HSE predicts that polar orthorhombic (Pca21) Hf0.25Zr0.75O2 with La on 12.5% of the cation sites and compensating vacancies on 3.12% of the O sites (stress-free, one quasi-random Zr21Hf7La4O62 cell) (remark: not checked against measurements; the polar phase is strongly distorted) has a computed band gap (counting any defect levels) of 5.26 eV.
ωB97X-D3(BJ) gives the transition state of the gas-phase protolysis Pt(CH3)2Cp(OH) + H2O → Pt(CH3)Cp(OH)2 + CH4 (singlet path) a Pt-C distance (breaking bond) of 2.25 Å, a Pt-C Mayer bond order (breaking bond) of 0.54, a H-O distance (breaking bond) of 1.41 Å, a H-O Mayer bond order (breaking bond) of 0.32, a Pt-O distance (forming bond) of 2.12 Å and a Pt-O Mayer bond order (forming bond) of 0.47.
HSE06 on r²SCAN geometries gives an In atom (bonded to 6 O; 2.66 Å from the defect) at interstitial H (charge +1; as a hydroxyl; nearest metals In at 2.6 Å, Zn at 2.6 Å, In at 2.6 Å, In at 2.7 Å and In at 3.2 Å) in a-In-Zn-O (cation ratio In:Zn = 1:1) (remark: such values missed their lab check, which had only other elements; a learned potential made the glass) a quadrupole coupling C_Q of ¹¹⁵In of -166 MHz.
PBEsol ΔSCF on r²SCAN+rVV10 geometries predicts that a surface Zr atom (bonded to 5 O, and to Cl of the adsorbate; 0.8 Å below the adsorbate-free surface's top heavy atom) beside the adsorbed product of the step TiCl3* → TiCl2* + Cl* (earlier: TiCl4 dissociates at its bond to Cl) on bare monoclinic-phase ZrO<sub>2</sub> (-111) substrate (coverage 0.75 per nm²) (remark: its lab check passed, but had no case like this; its calibration, in a metal, may not carry over; the product may have lower forms; less sure for a transition metal in a compound) has a core-level Zr 3d5/2 binding energy (from the vacuum level of the adsorbate-free surface, calibrated to one measured line) of 186.45 eV.
r²SCAN molecular dynamics gives one impact of a neutral 25 eV Ar atom on H-terminated Si(110) (one H per surface Si atom) (incident along the normal, on a line that passes 1.30 Å from H 1.2 Å above the top and 1.31 Å from Si at the top, slab at 0 K, at the moment of the greatest force on the projectile) (remark: one trajectory, not a mean) a force on the projectile of 16.3 eV/Å, a distance from the projectile to the nearest Si atom of 1.78 Å, a depth of the projectile (below the host's highest atom, negative above it) of 0.93 Å and a kinetic energy of the projectile of 3.65 eV.
rev-vdW-DF2 predicts that Al impurity at the coincidence-matched Mo(110)/bilayer-graphene heterointerface (one solute atom per 1.12 nm², matched at 16:22 surface cells, rotated by 6.2°, graphene strained by -0.1% and -2.6%) (remark: the same calculation in r2SCAN missed its lab check; an idealized interface, with no sites tried inside the graphene) has a Rice-Wang change in the work of separation per solute atom (negative if embrittling) (solute on the Mo fracture surface) of -0.20 eV.
r²SCAN gives a Zn atom (neighbours O at 1.98, 2.02, 2.02 and 2.49 Å; H at 1.71 Å; nearest metal Zn at 3.12 Å; 1.71 Å from the defect) at interstitial H (charge -1; as H on metal; nearest metals Zn at 1.7 Å, In at 1.9 Å, In at 2.8 Å, Zn at 2.8 Å and Zn at 2.9 Å) in a-In-Zn-O (cation ratio In:Zn = 1:5) (remark: such values missed their lab check; a learned potential made the glass; usually not the lowest form at this charge) a quadrupole coupling C_Q of ⁶⁷Zn of 16.1 MHz and a field-gradient asymmetry η of 0.40.
r²SCAN-D4//rev-vdW-DF2 predicts that solid C2H9B3Cl2N4 (SMILES CN(C)B1NB(Cl)NB(Cl)N1) (molecular crystal, space group P-1, 4 formula units per primitive cell) (remark: the same calculation in rev-vdW-DF2 missed its lab check on differences between like compounds) has a static sublimation energy (no vibrations) of 92.4 kJ/mol, a sublimation enthalpy at 298 K of 87.0 kJ/mol and a D4 dispersion part of the static sublimation energy of 48.4 kJ/mol.
PBE0-D3(BJ)/SMD//B3LYP-D4 gives the acetic-acid-mediated cleavage of the Si-N bond of Si(NHSiH<sub>3</sub>)<sub>2</sub>(OH)-NHSiH<sub>3</sub> in water (cluster model of silicon nitride) (3 further explicit waters, etchant at 1 mol/L, associative path) (remark: this method missed its lab check; the change with temperature is unreliable; ωB97M-V's Si-N barriers are far below those from measured etch rates) a log10 of the Eyring rate per bond in s⁻¹ (80 °C, 1 mol/L of etchant) of 2.9.
r²SCAN molecular dynamics gives a recoiling Si atom in SiC in P63mc (4H polytype, on one of the polytype's inequivalent sites, bonded to 4 C, 192-atom cell at 0 K, kicked about 3° off [0001], 3° from pointing at a bonded neighbour, on a line that passes 0.1 Å from the C atom 1.9 Å ahead, one trajectory after a recoil of 61.6 eV) a time of the highest potential energy of 63.6 fs, a distance of the struck atom from its site (at the highest potential energy) of 2.28 Å, a closest C-C approach in the cell of 1.20 Å, a closest C-Si approach in the cell of 1.06 Å and a closest Si-Si approach in the cell of 1.83 Å.
r²SCAN on HSE06 geometries gives the Sn–Sn complex (Sn<sub>Hf</sub>–Sn<sub>Hf</sub>) in monoclinic hafnium dioxide (charge +1, spin 1/2, about C1 symmetry, nucleus: Hf with 7 O at 2.03 to 2.21 Å, 2.18 Å from the atom with the most spin) a net spin on the atom (in its Voronoi cell) of -0.012 electrons.
LAK with a full core hole on r²SCAN geometries gives an O atom (neighbours Ga at 2.00 Å (which has 5 O), Zn at 2.01 Å (4 O), In at 2.06 Å (4 O), Zn at 2.06 Å (4 O); 1.72 Å from the defect) at an O vacancy (charge +2; the missing O was bonded to 2 In and 2 Zn; nearest metals Zn at 2.2 Å, In at 2.2 Å, Zn at 2.6 Å, In at 2.6 Å and Ga at 3.3 Å) in amorphous In-Ga-Zn-O (In:Ga:Zn = 5:1:6) (1 eV broadening, energy scale calibrated to ZnO's measured peak) (remark: not checked against measurements; a learned potential made the glass) a peak cross-section of the O K-edge absorption (the only peak) of 1.27 Mb.
HSE predicts that Ru on Ga's site in zinc-blende GaP in F-43m (in its lowest form at each charge) (remark: not checked against measurements) has a transition level above valence band (+1/0) of 0.86 eV, a pressure coefficient of the transition level's height above the valence band (+1/0) of -6 meV/GPa and a pressure coefficient of the transition level's depth below the conduction band (+1/0) of -14 meV/GPa.
HSE06 ΔSCF on r²SCAN+rVV10 geometries predicts that a surface Ga atom (bonded to 2 As, and to O of the adsorbate; 1.1 Å below the adsorbate-free surface's top heavy atom) beside reacted O3 (split into O2 (on As and Ga) and O (on As and Ga)) on In<sub>0.5</sub>Ga<sub>0.5</sub>As(110) (clean surface) (coverage 0.69 per nm²) (remark: its lab check passed, but had no case like this; the alloy is an ordered stand-in; other products may be lower) has a core-level Ga 2p3/2 binding-energy shift (relative to the substrate's own line) of 0.52 eV.
PBEsol ΔSCF on HSE06 geometries predicts that a Si atom (bonded to 1 O at 1.66 Å, 2 Ge at 2.35 to 2.36 Å and 1 Si at 2.42 Å; bonded to the added O; 0.7 Å into the Si0.75Ge0.25 from the Si0.75Ge0.25/SiO2 interface at the channel's lower face) at a Si dangling bond (backed by two Ge and one Si) with added OH (charge 0; 0.3 Å into the amorphous SiO2 from the Si0.75Ge0.25/SiO2 interface at the channel's lower face) in a stack of HfO<sub>2</sub>/SiO<sub>2</sub>/Si<sub>0.75</sub>Ge<sub>0.25</sub>(001) (channel strained to Si) (remark: atoms' shifts narrowly missed their lab check; one small model of the interface; the alloy is an ordered stand-in; the frozen core made Si's shifts 12% too large in test molecules) has a core-level Si 2p binding-energy shift (relative to the same atom without the defect) of 0.74 eV, an initial-state part of the Si 2p shift (relative to the same atom without the defect) of 0.63 eV and a final-state (screening) part of the Si 2p shift (relative to the same atom without the defect) of 0.11 eV.
ωB97M-V/C-PCM//B3LYP-D4 gives Si-H bond cleavage in Si(OSiH<sub>3</sub>)<sub>2</sub>(SiH<sub>3</sub>)-H (cluster model of Si native oxide) by aqueous HF<sub>2</sub>⁻ (3 further explicit waters, etchant at 1 mol/L, associative path) (remark: this method missed its lab check; the change with temperature is unreliable) a log10 of the Eyring rate per bond in s⁻¹ (80 °C, 1 mol/L of etchant) of 2.0.
HSE predicts that O-site N near the a-Al<sub>2</sub>O<sub>3</sub>/a-InGaZnO<sub>4</sub> interface (2.5 Å into the amorphous InGaZnO4 from interface 1) (remark: one site in one model; one charge is only metastable; the glass itself may hold the carrier; includes a wider rearrangement of the stack; its depth differs with its charge; this method missed its lab check) has a transition level above valence band of amorphous InGaZnO4 (+4/+3) of 3.43 eV.
RPBE predicts that cobalt substituting for copper at the coincidence interface between Al-terminated θ-CuAl<sub>2</sub>(001) and N-terminated WC-type TaN(0001) (one solute atom per 1.08 nm², matched at 3:15 surface cells, rotated by 15°, TaN strained by 0.1% and -3.7%) (remark: the same calculation in r2SCAN missed its lab check; an idealized interface, with no sites tried inside the TaN; the fracture surfaces are metastable; the conductor would break within itself first) has a Rice-Wang change in the work of separation per solute atom (negative if embrittling) (solute on the CuAl2 fracture surface) of -0.21 eV.
PBEsol ΔSCF on r²SCAN+rVV10 geometries gives a surface Cu atom (bonded to 9 Cu, and to C of the adsorbate; 0.2 Å above the adsorbate-free surface's top heavy atom; one of 2 alike) beside the adsorbed product of the step W(CO)6 → W(CO)5* + CO* on adsorbate-free Cu (111) facet (coverage 1.14 per nm²) (remark: its lab check passed, but had no case like this; the product may have lower forms) a core-level Cu 2p3/2 binding energy (from the Fermi level, calibrated to one measured line) of 932.65 eV and a core-level Cu 2p3/2 binding-energy shift (relative to the substrate's own line) of -0.16 eV.
DD-PBE0 on HSE06 geometries predicts that the Ca–Ge complex (Ca<sub>Al</sub>–Ge<sub>Al</sub>) in w-aluminium nitride (charge +1, spin 1/2, about C1 symmetry, nucleus: Al with 4 N at 1.86 to 1.90 Å, 1.9 Å from the atom with the most spin, the higher in isotropic coupling's size of 2 such) has a quadrupole coupling eQVzz/h of ²⁷Al of 6.39 MHz and a net spin on the atom (in its Voronoi cell) of -0.004 electrons.
PBEsol on HSE06 geometries predicts that an O vacancy (charge +2; 2.6 Å into the amorphous SiO2 from the interface; nearest its centre are Si at 2.0 Å, Si at 2.1 Å and O at 2.1 Å) in a stack of SiO<sub>2</sub>/4H-SiC(1-100) interface (remark: atoms' shifts narrowly missed their lab check; one small model of the interface) has an initial-state O 1s binding-energy shift caused by the defect (one atom 2.8 Å from the defect's centre) of 1.06 eV, an initial-state C 1s binding-energy shift caused by the defect (one atom 3.0 Å from the defect's centre) of 1.53 eV, an initial-state O 1s binding-energy shift caused by the defect (one atom 3.0 Å from the defect's centre) of 2.35 eV, an initial-state O 1s binding-energy shift caused by the defect (one atom 3.5 Å from the defect's centre) of 0.80 eV, an initial-state Si 2p binding-energy shift caused by the defect (one atom 3.5 Å from the defect's centre) of 1.24 eV and an initial-state C 1s binding-energy shift caused by the defect (one atom 3.5 Å from the defect's centre) of 0.89 eV.
RPBE//rev-vdW-DF2 gives the reaction Mo(N(CH3)2)4* → Mo(CH3NCH2)(N(CH3)2)3* + H* on Si-terminated tetragonal MoSi2(112) precovered with 4.8 H per nm² (1.65 nm² cell) (remark: the surface itself rearranges; the clean surface was searched harder than the layer; the clean surface's value is doubtful) an energy of the transition state less that on the clean surface, both relative to the gas of 0.12 eV.
r²SCAN gives the C–H complex (C<sub>O</sub>–H<sub>i</sub>) in ordered Hf<sub>0.5</sub>Zr<sub>0.5</sub>O<sub>2</sub> in Pc (on the O site with 2 Hf + 1 Zr neighbours at a mean 2.11 Å, net spin 1 μB at charge +2 and 0 μB at charge +1, in a metastable form at charge +1) (remark: it has rearranged away from the named sites; one charge is never the lowest (negative U); such barriers missed their lab check, and real ones can be far lower) a classical capture barrier from the configuration-coordinate curves (electron capture at charge +2) of 0.92 eV and a Marcus capture barrier (electron capture at charge +2) of 0.78 eV.
r²SCAN gives C solute atom at a CSL interface of Cu(111) and W(110) (substituting for Cu on the interface plane, one solute atom per 1.11 nm², matched at 10:8 surface cells, rotated by 5.3°, W strained by -0.3% and -2.3%) (remark: not checked against measurements; an idealized interface, with no sites tried inside the W; the solute relaxes over 1 Å off that site) a segregation energy from an interstitial site in bulk Cu (negative if bound) of -1.14 eV.
RPBE gives palladium cluster (n = 6) on a bare RuO<sub>2</sub>(110) substrate (lowest form found, unreacted with the surface) (remark: the same calculation in r2SCAN+rVV10 missed its lab check; the slab's magnetism may be an artefact; this method wrongly makes the bulk metal magnetic) an energy per atom relative to the bulk metal of 0.84 eV.
r²SCAN gives a Ga atom (bonded to 4 O; 3.98 Å from the defect) at interstitial H (charge -1; as H on metal; nearest metals In at 1.9 Å, In at 2.0 Å, In at 3.0 Å, Zn at 3.5 Å and Zn at 3.6 Å) in amorphous In-Ga-Zn-O (In:Ga:Zn = 2:1:3) (remark: not checked against measurements; a learned potential made the glass; usually not the lowest form at this charge; includes a lasting rearrangement of the glass; without the cell's charged background, about 0.2 eV higher per unit of positive charge; with the core hole its sign may differ) an initial-state Ga 1s binding-energy shift (relative to its element's mean in the defect-free film) of 0.04 eV and an initial-state Ga 1s binding-energy shift (relative to the same atom without the defect) of 0.03 eV.
DD-PBE0 on HSE06 geometries gives Sb on the Hf site (Sb<sub>Hf</sub>) in hafnon (hafnium(IV) silicate) (charge 0, spin 1/2, about D2d symmetry, nucleus: Hf with 8 O at 2.11 to 2.26 Å, 6.59 Å from the atom with the most spin, mean of 4 alike) (remark: this charge is never the stable one; the isotropic part lacks core polarization) an isotropic ¹⁷⁷Hf hyperfine coupling a of 3.02 MHz and an axial ¹⁷⁷Hf hyperfine coupling b (A∥ = a + 2b) of 0.22 MHz.
GGA-PBEsol gives randomly placed Ge atoms on Ru sites in Ru in P63/mmc (6.2 per 100 lattice sites) a shortest distance from Ge to the nearest Ge of 2.81 Å, a shortest distance from Ge to the nearest Ru of 2.56 Å and a shortest distance from Ru to the nearest Ru of 2.57 Å.
ωB97M-V/SMD//B3LYP-D4 predicts that the aqueous cleavage of the Si-N bond of SiCl(OH)2-NHSiH3 (a cluster model of nitride with leftover Cl) by F⁻ with NH4⁺ (3 further explicit waters, etchant at 1 mol/L, its parts already together, associative path) (remark: this method missed its lab check) has an electronic energy of the third intermediate relative to the separated reactants (adduct) of -57.4 kJ/mol, an electronic energy of the fourth transition state relative to the separated reactants (Si-N breaks) of -45.1 kJ/mol and an electronic energy of the product complex relative to the separated reactants of -73.9 kJ/mol.
harmonic transition-state theory on RPBE//rev-vdW-DF2 predicts that SiCl<sub>4</sub>(ads) → SiCl<sub>3</sub>(ads) + Cl(ads) over Cl-precovered (6.9 per nm²) Ni/Si-terminated NiSi(111) (1.16 nm² cell) (remark: the saddle has no imaginary mode on a rigid slab; the saddle is mainly another motion than the bond's breaking; may be too fast, as any rise to the separated fragments isn't counted; the reactant is unbound in this method, so this means little) has a log10 of the forward rate constant in s⁻¹ (200 °C) of -19.1, a log10 of the forward rate constant in s⁻¹ (300 °C) of -13.7 and a log10 of the forward rate constant in s⁻¹ (400 °C) of -9.9.
r²SCAN ΔSCF predicts that the Ta–H complex (Ta<sub>Mo</sub>–H<sub>i</sub>) in 2H-molybdenum(IV) sulfide (2H polytype, at the measured lattice, charge 0, atom: Mo with 1 H at 1.83 Å and 6 S at 2.39 to 2.44 Å, 1.8 Å from the defect) (remark: such values missed their lab check, which had only other elements) has a core-level Mo 3d binding-energy shift (relative to the perfect crystal) of 0.33 eV, an initial-state part of the Mo 3d shift (relative to the perfect crystal) of 0.31 eV and a final-state (screening) part of the Mo 3d shift (relative to the perfect crystal) of 0.02 eV.
HSE06 on r²SCAN+rVV10 geometries predicts that polar orthorhombic (Pca21) HfO<sub>2</sub> with Ca on 6.25% of the cation sites and W on 6.25% of the cation sites (stress-free, one quasi-random Hf28Ca2W2O64 cell, uniform polarization reversal with oxygen crossing the cation planes, through Pbcm) (remark: not checked against measurements) has a switching barrier of 178.6 meV per formula unit.